DFT results

| Formula | Space group | Case | Functional | Result |
|---|---|---|---|---|
| monoclinic Cd3SeTe2 (010) surface | Cc | t_film = 6.7 Å | PBEsol | ionisation energy 5.29 eV |
| trigonal Hf3Zr2TiN6 | P-3m1 | S at the N position (site 2 of 3), on 1 of 24 sublattice sites | SevenNet-l3i5 (machine-learned potential) | ΔE_sub 1.90 eV |